Simulation summary

HSE06 gives tetragonal Ta2O5 [No. 139] (ISPIN = 1) a theoretical band gap of 2.75 eV. Experiment gives Ta2O5 (phase not stated) a band gap of 4.0 eV.

r²SCAN predicts that tetragonal ThCu2Si2 [No. 139] has a shear modulus of 79 GPa and a Young's modulus of 199 GPa.